DFT results

Task: estimate the MACE-MPA-0 (machine-learned potential) result for Al$_{2}$Co$_{3}$Ti [Pmma].
Answer: volume 12.1 Å³ per atom

Q: What does HSE06@PBE give for a neutral Sn interstitial in SnMg$_{2}$SiN$_{4}$ [I$\bar{4}$] (32-atom simulation cell)?
A: The calculated gap between filled and empty levels is 0.764 eV.

Task: estimate the GGA-PBE result for Cd$_{2}$MgTe$_{3}$ [P3m1].
Answer: calculated smallest direct gap 1.021 eV

Task: estimate the HSE06@PBE result for the (11-20) surface of CsNbF6 [R-3] (12.0 Å film).
Answer: electron affinity 3.14 eV

Q: What does GGA-PBE give for the (11-20) surface of CuZnSe2 [R3m] (3.9 Å film)?
A: The density of states within about 0.2 eV of the Fermi level is 0.871 states/eV per atom.

Q: What does PET-MAD-S 1.6+D3(BJ) (machine-learned potential) give for Cd$_{3}$Br$_{5}$Cl [Cm]?
A: The energy of formation is -1.27 eV per atom.

Q: What does LDA give for a sheet of MoSTe [R3m] (2 layers) (remark: doubtful)?
A: The work function is 3.61 eV.

Q: What does PW91 give for the (001) surface of InBi [P4/nmm] (4.9 Å film)?
A: The work function is 4.53 eV.

Q: What does HSE give for a sheet of Na2ReI4Br2 (remark: doubtful: it includes the strain energy of another functional's geometry)?
A: The energy of mixing from Na2ReI6 and Na2ReBr6 as such sheets is 1.785 meV/atom.

Task: estimate the HSE06@PBE result for AlGaSe$_{3}$(010) surface [Cc] (6.8-Å-thick slab).
Answer: electron affinity 3.91 eV

Task: estimate the GGA-PBE result for NiPtRu$_{2}$(010) surface [C2/m] (6.7-Å-thick slab).
Answer: mean distance to the nearest neighbour 2.537 Å, distance between the film's outermost nuclei 5.299 Å and shortest distance between two atoms 2.509 Å

Q: What does HSE give for AlGa$_{2}$SbAs$_{2}$ [P3m1]?
A: The calculated band gap is 0.65 eV.

Q: What does GGA-PBE give for Mo$_{5}$Nb(010) surface [Cmmm] (8.9-Å-thick slab)?
A: The density of states within about 0.2 eV of the Fermi level is 0.862 states/eV per atom.

Task: estimate the GGA-PBEsol result for the (100) surface of In2BSb3 [Imm2] (6.3 Å film).
Answer: surface energy 0.49 J/m²

Task: estimate the PBE0@PBE result for Mg$_{2}$BaP$_{2}$(11$\bar{2}$0) surface [P$\bar{3}$m1] (6.6-Å-thick slab).
Answer: ionization potential 4.61 eV

Q: What does HSE06@PBE give for CdMgSe$_{2}$(110) surface [Pmn2$_{1}$] (7.6-Å-thick slab)?
A: The electron affinity is 4.26 eV.

Task: estimate the SevenNet-l3i5 (machine-learned potential) result for Zr$_{2}$HfN$_{3}$ [Immm] (remark: without LO-TO splitting).
Answer: top optical phonon 477 cm⁻¹

Task: estimate the GGA-PBEsol result for the (11-20) surface of wurtzite HgTe [P63mc] (4.6 Å film).
Answer: electron affinity 3.52 eV
In experiments on HgTe (F-43m), the electron affinity is 5.5 eV.

Q: What does SCAN give for Pt$_{4}$ScCa [F$\bar{4}$3m]?
A: The density of states within about 0.4 eV of the Fermi level is 0.648 states/eV per atom.

Task: estimate the GGA-PBEsol result for a neutral N vacancy (site 8 of 8) in Al3V3N8 [Pm] (28-atom cell).
Answer: calculated widest gap near the Fermi level 0.767 eV and calculated gap between filled and empty levels 0.000 eV

Q: What does PET-OMAD-S (machine-learned potential) give for the (11-20) surface of SnHfGe2 [R3m] (4.3 Å film) (remark: doubtful: the cells may differ in a second way, such as a distortion that only some of them made, so their differences needn't come from the stated change)?
A: The surface energy is 0.56 J/m².

Q: What does PBE+D3(BJ) give for a neutral S-site vacancy (site 4 of 4) in Ga$_{3}$InS$_{4}$ [P3m1] (32-atom simulation cell)?
A: The mean outward shift of the defect site's first shell of neighbours is -0.231 Å and the largest shift of a host atom is 0.236 Å.

Task: estimate the GGA-PBEsol result for a neutral In-site vacancy (site 3 of 3) in Al$_{5}$In$_{3}$Sb$_{8}$ [Pm] (relative to the pure elements, supercell of 32 atoms) (remark: doubtful).
Answer: defect formation energy 2.00 eV

Q: What does r2SCAN+D3(BJ) give for Al$_{2}$GaNAs$_{2}$(100) surface [Imm2] (3.8-Å-thick slab)?
A: The ionization potential is 5.92 eV.